Simulation summary

Formula  Space group  System  Method  Remark  Substitutional energy [eV]
Sr$_3$Sn$_2$O$_7$  Cmcm  tellurium replacing tin (Te$_{Sn}$), sublattice concentration 1/4  r2SCAN-L  doubtful: it includes the strain energy of another functional's geometry  3.20